| Compound | Space group | System | Theory | Remark | Surface energy [J/m2] |
|---|---|---|---|---|---|
| NiPtY (10-10) | P-62m | 17.6 Å film | TM | doubtful: it includes the strain energy of another functional's geometry | 1.96 |
| IrNi2Sc4 (0001) | R-3m | 21.5 Å film | mBEEF | doubtful: it includes the strain energy of another functional's geometry | 0.99 |
| H4N2Sr (001) | I41/amd | 8.2 Å film | r²SCAN | - | 0.40 |
| N2ScZr (11-20) | R-3m | 4.8 Å film | GGA-PBEsol | - | 3.15 |
| BrI2La (001) | P21/m | 22.5 Å film | HSE | - | 0.02 |
| B4Fe (10-10) | P63/mmc | 9.9 Å film | r²SCAN | - | 2.30 |
| Ca2InPt2 (100) | C2/c | 4.8 Å film | r2SCAN+SOC | doubtful: it includes the strain energy of another functional's geometry | 1.05 |
| Cl6NaTl2Y (11-20) | R-3 | 7.5 Å film | PET-OMat-S (machine-learned potential) | - | 0.19 |
| Be2CaN2 (100) | I4/mcm | 5.5 Å film | HSE | - | 2.33 |
| AuPt (10-10) | P63/mmc | 14.5 Å film | HISS | doubtful: it includes the strain energy of another functional's geometry | 1.20 |
| H4NiRb2 (100) | I4/mmm | 8.8 Å film | GGA-PBEsol | - | 0.24 |
| BaIrO6Pt (11-20) | P312 | 10.6 Å film | HSE | - | 1.03 |
| YLF (F4LiY) | - | (001) face, 8.0 Å film | r²SCAN | - | 0.83 |
| Ca2Ga3Ru (10-10) | P63/mmc | 9.5 Å film | GGA-PBEsol | - | 0.93 |
| AlCoCu2 (010) | C2/m | 8.1 Å film | GGA-PBEsol | - | 2.19 |
| Al5Co (10-10) | P-3m1 | 7.3 Å film | HSE | doubtful: it includes the strain energy of another functional's geometry | 1.00 |
| Cd2Rb2SSe2 (110) | C2/m | 8.1 Å film | r²SCAN | - | 0.32 |
| FeIr2Pt | I-4m2 | (100) surface, 5.7 Å film | PET-OMat-S (machine-learned potential) | - | 2.50 |
| EuLiO2 (100) | Pnma | 16.9 Å film | HSE | doubtful: it includes the strain energy of another functional's geometry | 1.16 |
| Au3SbSn2 (001) | C2/c | 9.5 Å film | r2SCAN+D3(BJ)-ATM | doubtful: it includes the strain energy of another functional's geometry | 0.75 |
| Au2La2Ni (010) | C2/m | 8.0 Å film | GGA-PBEsol | - | 1.17 |
| RuAsSe | P21/c | (110) surface, 8.2 Å film | GGA-PBEsol | - | 1.45 |
| NaPoSe2 (101) | I41/amd | 5.3 Å film | r2SCAN+D3(BJ)+SOC | doubtful: it includes the strain energy of another functional's geometry | 0.42 |
| NaNiO2 (010) | P21/c | 6.0 Å film | MACE-MPA-0 (machine-learned potential) | - | 1.20 |